Simulation summary

Calculations on Sc$_{6}$IrRu$_{3}$Tl$_{2}$ intermetallic in I4mm, No. 107 with SG4 yield a ΔH$_{f}$ of -0.58 eV atom⁻¹.

Calculations on CaNiSe2 in Cmcm with DFT (PBEsol) yield a crystallographic density D$_{x}$ of 4.882 g/cm^3, an average nearest-neighbor distance ⟨d$_{NN}$⟩ of 2.460 angstrom, a lattice constant a of 3.938 angstrom, a unit-cell parameter b of 19.94 angstrom, a c of 4.448 angstrom and a mean radius of the first coordination shell around the selenium site of 2.296 angstrom.

With DFT (PBEsol), we obtain for Sn$_{3}$Mg$_{4}$GeSb$_{8}$ in P1, No. 1 a polycrystalline shear wave velocity of 1.843 km/s and a Debye temperature from elastic constants of 190.6 K.

Calculations on LaAuTe2 in C2/m with DFT (PBEsol) yield a volume of 32.1 Å³ per atom.

Calculations on ZrAuIn$_{2}$ intermetallic in P4/mmm, No. 123 with PET-OMat-S (machine-learned potential) (remark: without LO-TO splitting) yield a highest phonon wavenumber at q = 0 (without LO–TO splitting) of 190 cm^-1.

With r2SCAN+D3(BJ)-ATM, we obtain for Cu$_{2}$LuLaO$_{2}$S$_{2}$ in P4mm, No. 99 a volume of 15.5 Å³ per atom.

Calculations on MgCdSSe in R3m, No. 160 (+1.5% biaxial strain in the (0001) plane, other dimensions held) with DFT (PBEsol) yield a minimum optical phonon frequency ω$_{min}$ at the Γ point (imaginary modes negative) of 33.02 cm^-1.

Calculations on CaMg$_{2}$BN$_{3}$ in P6$_{3}$/mmc, No. 194 (-0.5% biaxial strain in the (0001) plane) with DFT (PBEsol) (remark: without LO-TO splitting) yield a highest phonon wavenumber at q = 0 (without LO–TO splitting) of 1726 cm^-1.

With r2SCAN meta-GGA, we obtain for Al$_{4}$NP$_{3}$ in Amm2, No. 38 (at 4 GPa) (remark: doubtful: the gap is so narrow that the bands may be crossed or inverted) a calculated band-gap energy of 0.05 eV.

With HSE06 hybrid DFT, we obtain for HfZrRh$_{2}$P$_{2}$ (hafnium zirconium rhodium phosphide) in R3m, No. 160 a calculated band-gap energy of 1.80 eV.

With DFT (PBEsol), we obtain for YScO$_{3}$ (yttrium scandate) in Imma, No. 74 (at 10 GPa) a volume of 11.6 Å³ per atom.

Calculations on Si$_{2}$Ge$_{3}$C in Imm2, No. 44 (-0.5% biaxial strain in the (001) plane) with HSE06 hybrid DFT (remark: doubtful) yield a calculated E$_{g}$^dir of 0.652 eV.